At the DFT-r2SCAN level, UNiGa [P-62m] shows a near-Fermi-level density of states (DOS, window half-width ≈ 0.2 eV) of 1.022 states/eV per atom, a spin polarization near the Fermi level of 57.32 % and a largest atomic spin magnetic moment of 1.978 μB.

According to PBEsol+SOC, Pt3PdFe4 [P4mm] has a near-Fermi-level density of states (DOS, window half-width ≈ 0.2 eV) of 0.790 states/eV per atom, a largest atomic spin magnetic moment of 2.842 μB and a maximum on-site orbital magnetic moment (absolute value) of 0.069 μB.

According to DFT-PBEsol, NiAu2In3 [P3m1] has a near-Fermi-level density of states (DOS, window half-width ≈ 0.2 eV) of 0.402 states/eV per atom.

According to MS-B86bl, HfNbS3Te [P3m1] (+1.5% uniaxial strain parallel to [1-100]) has a near-Fermi-level density of states (DOS, window half-width ≈ 0.2 eV) of 0.524 states/eV per atom.

According to DFT-r2SCAN, 1T-HfTe2 [P-3m1] (-1.2% biaxial strain in the (0001) plane) has a near-Fermi-level density of states (DOS, window half-width ≈ 0.2 eV) of 0.202 states/eV per atom and a Fermi-surface average of vF of 4.226 10⁵ m/s.

According to DFT-r2SCAN, Ta2Zn2C [R-3m] has a near-Fermi-level density of states (DOS, window half-width ≈ 0.2 eV) of 0.375 states/eV per atom, a Voigt–Reuss–Hill shear modulus of 35.70 GPa, a Hill-averaged Young's modulus of 98.90 GPa, a c11 of 264.2 GPa, a c12 of 143.7 GPa and a c13 of 70.47 GPa.

At the MS2 level, CsCl-type RhIn [Pm-3m] (+3% biaxial strain in the (001) plane) shows a near-Fermi-level density of states (DOS, window half-width ≈ 0.2 eV) of 0.545 states/eV per atom and a Fermi-surface average of vF of 3.988 10⁵ m/s.

According to DFT-PBEsol, BaCa2Zn2CdSn [R3m] has a near-Fermi-level density of states (DOS, window half-width ≈ 0.2 eV) of 0.667 states/eV per atom, a Voigt–Reuss–Hill shear modulus of 17.94 GPa, a Hill-averaged Young's modulus of 45.37 GPa, a c11 of 69.68 GPa, a c12 of 23.74 GPa and a c13 of 21.81 GPa.

At the DFT (LDA) level, W2Co3Ag3 [Amm2] shows a near-Fermi-level density of states (DOS, window half-width ≈ 0.2 eV) of 0.990 states/eV per atom.

At the DFT-PBEsol level, HfW2Si2C5 [R3m] (remark: doubtful: the average over energy may be far from the value at the Fermi level itself, and can even change the other way) shows a near-Fermi-level density of states (DOS, window half-width ≈ 0.2 eV) of 0.338 states/eV per atom.

According to DFT-PBEsol, Zr2Ir2SnAl [P-6m2] (constrained to the Zr2Ir2GaAl lattice) (remark: doubtful: it relaxed to a cell whose proportions differ from the given one's by over 8%) has a near-Fermi-level density of states (DOS, window half-width ≈ 0.2 eV) of 0.629 states/eV per atom.

At the DFT (LDA) level, Fe3Cu2 [P-3m1] shows a near-Fermi-level density of states (DOS, window half-width ≈ 0.2 eV) of 0.872 states/eV per atom, a spin polarization near the Fermi level of -74.05 % and a largest atomic spin magnetic moment of 2.603 μB.

At the TM level, MgMnAu2 [Fm-3m] shows a near-Fermi-level density of states (DOS, window half-width ≈ 0.2 eV) of 0.410 states/eV per atom, a Fermi-surface average of vF of 8.686 10⁵ m/s, a spin polarization near the Fermi level of -30.33 % and a largest atomic spin magnetic moment of 3.926 μB.

At the DFT-PBEsol level, Nb5Cd2 [I4/mmm] (on the lattice of Nb5Au2) shows a near-Fermi-level density of states (DOS, window half-width ≈ 0.2 eV) of 0.767 states/eV per atom.

At the HSE03 level, MgSc4Ir2 [R-3m] shows a near-Fermi-level density of states (DOS, window half-width ≈ 0.2 eV) of 0.623 states/eV per atom.

At the DFT-r2SCAN level, NbMnGaC [P-6m2] (constrained to the VMnGaC lattice) shows a near-Fermi-level density of states (DOS, window half-width ≈ 0.2 eV) of 0.405 states/eV per atom, a spin polarization near the Fermi level of 8.77 % and a largest atomic spin magnetic moment of 2.639 μB.